Simulation summary

ScAgTe2 in P-3m1 by PET-OMat-S (machine-learned potential) → formation enthalpy -0.8 eV/atom
Ga4Al3Sb4As3 in R3m by r2SCAN+rVV10+SOC (remark: doubtful: it includes the strain energy of another functional's geometry) → formation enthalpy -0.3 eV/atom
ZnInAlSe$_4$ in I-4, #82 by r2SCAN+rVV10 → formation enthalpy -0.9 eV/atom
Ge3As4 in Fd-3m by OFR2 → formation enthalpy 0.2 eV/atom
NaAlSnTe$_4$ in I-4, #82 by MS1 → formation enthalpy -0.5 eV/atom
MgNi$_2$In in P6$_3$/mmc, #194 by SevenNet-0 (machine-learned potential) → formation enthalpy -0.2 eV/atom
ScRu$_2$P$_2$ in I4/mmm, #139 by LDA → formation enthalpy -1.0 eV/atom
BaLaCuO$_4$ in I4mm, #107 by RPA@r2SCAN → formation enthalpy -2.4 eV/atom
MgBiS$_2$Br in C2/m, #12 by r2SCAN → formation enthalpy -1.1 eV/atom
Rb$_5$HBr$_3$F in Cm, #8 by HSE06 → formation enthalpy -1.7 eV/atom
In$_2$MnSnS$_4$ in I-42m, #121 by MACE-MPA-0 (machine-learned potential) → formation enthalpy -0.4 eV/atom
Rb2Li2SeTe in P4mm by r2SCAN → formation enthalpy -1.3 eV/atom
GeSb$_2$S$_2$Te$_2$ in R3m, #160 by revTPSS (remark: doubtful: it includes the strain energy of another functional's geometry) → formation enthalpy -0.2 eV/atom
Cd$_3$IrAu$_2$ in P4/mmm, #123 by HSE06 → formation enthalpy -0.1 eV/atom
Sc$_2$ZrMg in Pmmm, #47 by MS-B86bl → formation enthalpy 0.0 eV/atom
BaAuGa$_2$Al in I-4m2, #119 by r2SCAN → formation enthalpy -0.5 eV/atom